compound	space group	theory	computed bandgap [eV]
CdCuOS	P4/nmm	LDA	0.00